DFT results

ordered In0.75Ga0.25Te0.375Se0.625 in Pm, monoclinic was studied in MACE-MPA-0+D3(BJ) (machine-learned potential), where its average volume per atom equals 30.5 Å³ per atom.
Within DFT-PBE, an Ag atom occupying a Pt lattice site (site 3 of 4) in Pt2PbO4 in P-1, triclinic (sublattice concentration 1/8) (remark: doubtful: it includes the strain energy of another functional's geometry) is found to have a ΔE_sub of 1.15 eV.
Within PET-OMat-S (machine-learned potential), a Sn atom occupying a Sb lattice site in In3As2Sb in P3m1, trigonal (sublattice concentration 1/4) is found to have a ΔE_sub of 0.65 eV.
the MgS2(11-20) surface in R-3m, rhombohedral (21.9 Å thick layer) was studied in DFT (LDA), where its electron affinity χ equals 4.28 eV.